First-principles data

Pb$_2$CuO$_4$H$_4$Cl$_2$ in P4mm, #99 / r²SCAN+rVV10 / energy of formation: -1.2 eV/atom
ordered Ba$_{1.5}$Ca$_{0.5}$GeO$_4$ in P-3m1, #164 / r²SCAN / energy of formation: -2.7 eV/atom
alpha-copper(II) pyroarsenate / r²SCAN / energy of formation: -1.1 eV/atom
monoclinic lithium manganese sulfate / r²SCAN+U / energy of formation: -2.0 eV/atom
PdFeNi$_2$O$_6$ in R3, #146 / r²SCAN+U / energy of formation: -1.1 eV/atom
NiMnP in P-62m, #189 / r²SCAN / energy of formation: -0.6 eV/atom
kagome-staircase nickel orthovanadate / r²SCAN+U / energy of formation: -1.9 eV/atom
Ti$_4$Pd$_3$CaO$_{12}$ in Im-3, #204 / r²SCAN / energy of formation: -2.5 eV/atom
alpha-manganese(II) sulfide in Fm-3m, #225 / r²SCAN / energy of formation: -1.1 eV/atom; vs measured: formation enthalpy -51.2 kcal/mol, or -1.11 eV/atom (α, 298 K)
CrN$_2$ (chromium dinitride) in P6$_3$/mmc, #194 / r²SCAN / energy of formation: -0.3 eV/atom
RuTbSr$_2$O$_6$ in P2$_1$/c, #14 / r²SCAN / energy of formation: -2.7 eV/atom
Tm$_3$NdS$_6$ in P2$_1$/m, #11 / r²SCAN / energy of formation: -2.4 eV/atom
BaY2PdO5 in P4/mbm / r²SCAN / energy of formation: -3.0 eV/atom
Sr3Fe2O7 in I4/mmm / r²SCAN+U / energy of formation: -2.4 eV/atom
BiTe2 in C2/m / r²SCAN+rVV10 / energy of formation: -0.2 eV/atom
CuAlCr4Te8 in F-43m / r²SCAN+rVV10 / energy of formation: -0.4 eV/atom
Ca$_2$Mg(PO$_4$)$_2$·2H$_2$O in P-1, #2 / r²SCAN / energy of formation: -2.4 eV/atom
MnMg$_2$TeO$_6$ in R3, #146 / r²SCAN+U / energy of formation: -2.2 eV/atom
FeYTeO$_6$ in P-31c, #163 / r²SCAN+U / energy of formation: -2.2 eV/atom
Ni$_3$CoSi$_8$ in Pm-3m, #221 / r²SCAN / energy of formation: -0.4 eV/atom
Dy$_2$Ti$_2$O$_7$ (dysprosium titanate) in Fd-3m, #227 / r²SCAN / energy of formation: -3.7 eV/atom
SrZnOsO5 in P-1 / r²SCAN / energy of formation: -1.8 eV/atom
ZnTa$_2$O$_6$ (zinc tantalate) in Pbcn, #60 / r²SCAN / energy of formation: -2.8 eV/atom
ScSbO4 in Cmmm / r²SCAN / energy of formation: -2.6 eV/atom